Simulation summary

r²SCAN gives orthorhombic NiCu2SiS4 [Fmm2] a distance between the nearest silicon and sulfur atoms of 2.15 Å, a distance between the nearest nickel and sulfur atoms of 2.26 Å and a distance between the nearest copper and sulfur atoms of 2.27 Å.

r²SCAN gives rhombohedral CdAg3Na2 [R-3m] a distance between the nearest silver and cadmium atoms of 2.83 Å and a distance between the nearest sodium and silver atoms of 3.31 Å.

r²SCAN predicts that RhIrPt [I4mm] has a distance between the nearest rhodium and iridium atoms of 2.65 Å and a minimum Pt–Pt interatomic distance of 2.73 Å.

r2SCAN+rVV10 predicts that triclinic C18H8Cl2F3N5O2 [P-1] has a distance between the nearest carbon and chlorine atoms of 1.72 Å.

r²SCAN gives rhombohedral CuNi2La [R-3m] a distance between the nearest nickel and copper atoms of 2.48 Å, a distance between the nearest lanthanum and nickel atoms of 2.89 Å and a distance between the nearest lanthanum and copper atoms of 2.94 Å.

r2SCAN+rVV10 gives triclinic C18H15Cl6NO5 [P1] a distance between the nearest hydrogen and nitrogen atoms of 1.01 Å, a distance between the nearest hydrogen and oxygen atoms of 1.01 Å, a distance between the nearest carbon and hydrogen atoms of 1.08 Å, a distance between the nearest carbon and oxygen atoms of 1.23 Å, a distance between the nearest carbon and nitrogen atoms of 1.37 Å and a minimum C–C interatomic distance of 1.38 Å.

r²SCAN predicts that trigonal Pd2GdCeP2 [P-3m1] has a distance between the nearest palladium and phosphorus atoms of 2.43 Å, a distance between the nearest gadolinium and palladium atoms of 3.07 Å and a distance between the nearest cerium and phosphorus atoms of 3.14 Å.

r²SCAN gives tetragonal GaZn3O4 [I-42m] a distance between the nearest gallium and oxygen atoms of 1.90 Å and a distance between the nearest zinc and oxygen atoms of 2.02 Å.

r2SCAN+U gives monoclinic FeP4O12 [P2_1] a distance between the nearest phosphorus and oxygen atoms of 1.48 Å and a distance between the nearest iron and oxygen atoms of 1.96 Å.

r2SCAN+rVV10 predicts that cubic K2SCl6 [Fm-3m] has a distance between the nearest sulfur and chlorine atoms of 2.32 Å and a distance between the nearest potassium and chlorine atoms of 3.40 Å.

r²SCAN predicts that monoclinic Ga2Y2Ge [C2/m] has a minimum Ga–Ga interatomic distance of 2.36 Å, a distance between the nearest gallium and germanium atoms of 2.47 Å, a distance between the nearest yttrium and gallium atoms of 2.92 Å and a distance between the nearest yttrium and germanium atoms of 3.02 Å.

r²SCAN gives orthorhombic Ag3Mg2Sc3 [Immm] a distance between the nearest magnesium and silver atoms of 2.82 Å and a distance between the nearest scandium and silver atoms of 2.92 Å.